crystal	space group	case	theory	result
tetragonal CaCl₂	-	-	WC	electron effective mass 0.91 m_0
ordered Ga₀.₅Al₀.₅Bi	P3m1, #156	-2.4% uniaxial strain along [0001], other dimensions held	DFT-PBEsol	nearest-neighbor distance averaged over all atoms 2.718 Å; shortest bond length from Bi to its first coordination sphere 2.711 Å; longest Bi–neighbour distance in the first coordination sphere 2.727 Å